We ran optB88-vdW//rev-vdW-DF2 on SiCl2F2 adsorbed on Si/Ti-terminated C54-TiSi2(131) (axes a < b < c) (remark: the same calculation in rev-vdW-DF2 missed its lab check on binding energies) and found that its adsorption Gibbs free energy ΔG$_{ads}$(T, p) at T = 200 °C and p = 10 Pa, harmonic approximation is 0.46 eV, its adsorption Gibbs free energy ΔG$_{ads}$(T, p) at T = 300 °C and p = 10 Pa, harmonic approximation is 0.71 eV and its adsorption Gibbs free energy ΔG$_{ads}$(T, p) at T = 400 °C and p = 10 Pa, harmonic approximation is 0.95 eV.
We ran r2SCAN+rVV10 on the surface of amorphous Al$_2$O$_3$, initially clean, with HF adsorbed at an areal density of 0.9 nm⁻² (1.11 nm² slab cell) (remark: a rebuilt layer, which a real surface needn't reach; one patch of a glass that a learned potential made) and found that its mean Bader charge of added F bonded to 1 Al is -0.89 e and its mean F-Al bond distance for added F coordinated to 1 Al is 1.649 Å.